According to RPBE//rev-vdW-DF2, the formation of Mo(NH3)Br3* and Br* from Mo(NH3)Br4* on the Mo/N-terminated β-Mo2N(001) slab (remark: further bonds break past the saddle) has an activation energy from the adsorbed reactant of 0.24 eV.

At the transition-state theory on HSE06-D3(BJ)//r²SCAN+rVV10 level, MoO2Cl2 adsorbed on a full inhibitor layer of aniline (bound by aniline + OH* → C6H6N* + H2O; 2.7 per nm²) on amorphous MoO3 with 4.1 OH per nm² (a model of molybdenum's native oxide) (1.46 nm² cell) (remark: not checked against measurements; one patch of a glass that a learned potential made; with estimated vibrations) shows an activation energy for molecular desorption from the Arrhenius equation at 400 °C of 0.78 eV, a log10 of the rate coefficient for molecular desorption in s⁻¹ at 250 °C of 10.5 and a log10 of the rate coefficient for molecular desorption in s⁻¹ at 400 °C of 12.2.

According to ωB97M-V//r²SCAN+rVV10 with a CCSD(T) cluster correction, the etch step (*Ge)2(*SiH)GeH + HCl(g) → (*Ge)2(*SiH)GeCl + H2(g) (HCl replacing H) on Si0.5Ge0.5(100)(2×1) with one H per dimer atom (1.22 nm² supercell) (remark: not checked against measurements; one random arrangement of the alloy) has a ΔE_ads before reaction (negative if bound) of -0.21 eV, an energy of reaction between the separated reactants and the separated products of -0.59 eV, an energy of the adsorbed product state with respect to the separated reactants of -0.65 eV and a ΔE_des of the gaseous product of 0.05 eV.

At the ωB97M-V//ωB97X-D3(BJ) level, the gas-phase ion-pair formation e⁻ + Ge(OH)(OiPr) → Ge(OiPr)⁺ + OH⁻ + e⁻ (remark: not checked against measurements) shows a thermochemical reaction threshold ΔE(0 K) of 9.03 eV.

According to rev-vdW-DF2//r²SCAN+rVV10, the reaction N-SiH2Cl* + H → N-SiHCl* + H2 (hydrogen abstraction by a radical; following N-H* + SiH2Cl2 → N-SiH2Cl* + HCl; the grafted Si is bonded to one NH of the surface) on β-Si3N4 (0001) surface with NH2 and NH densities of 6.0 and 6.0 nm⁻², respectively (1.50 nm² supercell) (remark: not checked against measurements) has an adsorption energy of the reactant before it reacts (negative values mean binding) of -0.11 eV, an E(separated products) − E(separated reactants) of -0.78 eV, a pre-desorption reaction energy, from separated reactants to adsorbed products of -0.83 eV and an energy of desorption of the gaseous product of 0.06 eV.

At the HSE06 on r²SCAN+rVV10 geometries level, a 5-layer stack of WS2 in AbA BcB CbC BcB AbA stacking (stacking listed bottom to top, anions in uppercase) (remark: not checked against measurements) shows an energy of the conduction band bottom at K with the top-side vacuum level set to zero of -3.800 eV, a fraction of the CBM probability density in layer 1 from the bottom of 50 %, a fraction of the CBM probability density in layer 2 from the bottom of 0.00 %, a fraction of the CBM probability density in layer 3 from the bottom of 0.00 %, a fraction of the CBM probability density in layer 4 from the bottom of 0.00 % and a fraction of the CBM probability density in layer 5 from the bottom of 50 %.

According to ωB97M-V//ωB97X-D3(BJ), the gas-phase dissociative electron attachment e⁻ + GaMe(OtBu) → Ga(OtBu) + CH3⁻ (remark: not checked against measurements) has a thermochemical reaction threshold ΔE(0 K) of 0.81 eV.

According to r2SCAN meta-GGA, an O atom (bonded to 2 In and 2 Ga; 2.59 Å from the defect) at an O vacancy holding one H (charge +1; as H on metal; the missing O was bonded to 3 In and 1 Ga; nearest metals In at 2.1 Å, Ga at 2.1 Å, In at 2.4 Å, In at 2.6 Å and In at 3.3 Å) in a-In-Ga-O (cation ratio In:Ga = 2:1) (remark: such values missed their lab check; a learned potential made the glass) has a ¹⁷O quadrupole coupling constant (C_Q) of -3.19 MHz and a quadrupole asymmetry parameter η of 0.10.

According to rev-vdW-DF2, the reaction NiCl* → Ni* + Cl* on Al/Ni-terminated NiAl(110) precovered with 6.4 CH per nm² (supercell area of 0.94 nm²) (remark: this method missed its lab check on clean surfaces' barriers; the layer has a lower arrangement that the search missed; counts from the reactant's rearranged layer) has a change in transition-state energy from the clean surface, with both energies relative to the gas of -0.27 eV.

According to r²SCAN+rVV10, the etch step (*C)2SiF2 + HF(g) → (*C)SiF3 + *CH (HF breaking the Si-C back bond; once the site has reacted with 1 HF) on 4H-SiC(0001), with one H on each top Si atom (0.98 nm² cell) (remark: this method missed its lab check on barriers; on the hexagonally stacked one of this polytype's two terraces; other bonds change too) has a backward activation energy Ea,b of 2.79 eV.

At the r2SCAN meta-GGA level, an O atom (bonded to 3 In and 1 Ga; 3.41 Å from the defect) at interstitial H (charge -1; as H on metal; nearest metals Ga at 1.5 Å, Ga at 2.5 Å, In at 2.6 Å, In at 3.0 Å and In at 3.1 Å) in a-In–Ga–Zn–O with cation ratio In:Ga:Zn = 2:2:1 (remark: such values missed their lab check; a learned potential made the glass; usually not the lowest form at this charge; includes a lasting rearrangement of the glass) shows a ¹⁷O quadrupole coupling constant (C_Q) of 2.77 MHz and a quadrupole asymmetry parameter η of 0.60.

According to DFT-LDA, rutile-type TiO2 with 1 Er on the Ti sublattice and 1 F on the O sublattice per 8-formula-unit cell (clamped single-domain crystal at 0 K, lowest-energy atomic arrangement found, optimized at zero stress, space group Cm, referred to ideal rutile axes a ≤ b) (remark: the same calculation in r2SCAN+rVV10 missed its lab check; seems to include a switch that may be irreversible; the cell is polar, so this may be a frozen ferroelectric's response; undoped rutile TiO2 comes out much too soft) has a b-axis relative permittivity between −1 and +1 MV/cm of 136, a polarization change ΔP along b under a field of 1 MV/cm applied in the stiffer sense of 9.19 μC/cm², a stored energy density U under an electric field of 1 MV/cm in the less polarizable sense along b of 4.40 J/cm³, a b-axis polarisation at 1 MV/cm relative to zero field (softer sense) of 14.67 μC/cm² and an energy stored per unit volume in a 1 MV/cm field along the softer of the ±b directions of 2.01 J/cm³.

At the scalar-relativistic CCSD(T) level, an isolated pair of neutral K and Xe atoms (lowest electronic state found, classical scattering by the repulsive part of the potential, by centre-of-mass energy) (remark: not checked against measurements) shows a σm at 100 eV of 5.40 Å², a σm at 300 eV of 3.06 Å², a σm at 1000 eV of 1.48 Å² and a σm at 3000 eV of 0.720 Å².

According to DFT (PBEsol), a cluster of 6 W atoms on the clean Ti termination of TiN(111) (energetically preferred flat adsorption geometry) (remark: the slab's magnetism may be an artefact) has a shortest W-W internuclear distance in the cluster of 2.36 angstrom, a shortest distance to a surface Ti atom of 2.49 angstrom, a total Bader charge of the cluster of -3.22 e, a ms of the cluster (Hirshfeld, net) of 0.0 μB and a cluster–substrate binding energy excluding the relaxation of the detached cluster (positive = bound) of 20.54 eV.

At the ωB97M-V/SMD//B3LYP-D4 with 12 explicit outer waters level, the aqueous half-reaction [Cu(C3H3NS)(H2O)5]²⁺ + e⁻ ⇌ [Cu(C3H3NS)(H2O)3]⁺ + 2 H2O (ligand, in any protonation state: thiazole) (remark: the method's mean absolute error on like measurements is 0.19 V) shows a standard reduction potential E° versus the standard hydrogen electrode of 0.31 V.

According to r²SCAN+rVV10, SiCl4/m-ZrO2(-111) (clean surface) (associative (non-dissociative) adsorption at 0.75 nm⁻²) (remark: at best metastable, as a reacted form is lower in r2SCAN+rVV10) has a slab deformation energy of 0.99 eV, an adsorbate contribution to the deformation energy of 2.32 eV, an interaction energy between the distorted adsorbate and distorted surface of -5.04 eV, a change in nonlocal dispersion energy on adsorption of -0.51 eV, a ΔZPE_ads of 0.02 eV and a maximum harmonic frequency of the adsorbate of 822 cm^-1.